DFT results

CdMg₃Sn₂O₈ in No. 44, strained +0.75% in shear between [010] and [100]; DFT (PBEsol); strain-induced change in total energy 0.082 meV per atom; shear stress 0.281 GPa
LiCaMg₂ in No. 123, biaxial ε∥ = +2.4%, (001) plane; MACE-MPA-0 (machine-learned potential); strain-induced change in total energy 2.311 meV per atom; average of the two in-plane principal stresses (tension taken as positive) 0.587 GPa
ScCuOTe in Pmm2, +3% biaxial strain in the (001) plane, other dimensions held; DFT (PBEsol); strain-induced change in total energy 22.93 meV per atom; average of the two in-plane principal stresses (tension taken as positive) 6.681 GPa
Ta₂VNb₃C₆ in No. 12, biaxial ε∥ = +2.25%, (100) plane; PET-OMAD-S (machine-learned potential); strain-induced change in total energy 20.02 meV per atom; average of the two in-plane principal stresses (tension taken as positive) 12.85 GPa
SnSi3Ge4 in Amm2, +2.4% shear strain between [100] and [001]; DFT-LDA; strain-induced change in total energy 2.187 meV per atom; shear stress 1.295 GPa
In₃AlP₄ in No. 38, +1% strain applied along the [010] axis; PET-MAD-S 1.6 (machine-learned potential); strain-induced change in total energy 0.662 meV per atom; uniaxial normal stress (compression negative) 0.878 GPa
GeSiO₄ in No. 65, -1.2% strain applied along the [001] axis; DFT (PBEsol); strain-induced change in total energy 2.067 meV per atom; uniaxial normal stress (compression negative) -6.244 GPa
InGa₃P₃Sb in No. 25, +1.2% strain applied along the [100] axis; GFN1-xTB (tight binding); strain-induced change in total energy 0.925 meV per atom; uniaxial normal stress (compression negative) 1.021 GPa